## clean α-Al$_2$O$_3$(0001) surface, surface Al atom (bonded to 3 O, and to F of the adsorbate; 0.5 Å above the adsorbate-free surface's top heavy atom; one of 2 alike) beside reacted SiF2 (split into Si (on O) and 2 × F (on Al)), adsorbed at a surface density of 0.73 × 10¹⁴ per cm²
PBEsol ΔSCF on r2SCAN+rVV10 geometries results
remark: its lab check passed, but had no case like this; its calibration, in a metal, may not carry over; other products may be lower
core-level Al 2p3/2 binding energy (from the vacuum level of the adsorbate-free surface, calibrated to one measured line): 78.18 eV